DFT results

## gas-phase dissociative electron attachment e⁻ + AlCl3(NHMe2) → AlCl3⁻ + HNMe2
r2SCAN-D4//ωB97X-D3(BJ) results
remark: not checked against measurements
thermochemical threshold at 0 K: 0.38 eV

## gas-phase dissociative ionization e⁻ + MoCl3(NCMe) → MoCl2(NCMe)⁺ (rearranged) + Cl + 2 e⁻, NCMe: acetonitrile
ωB97M-V//ωB97X-D3(BJ) results
remark: not checked against measurements
thermochemical threshold at 0 K: 10.51 eV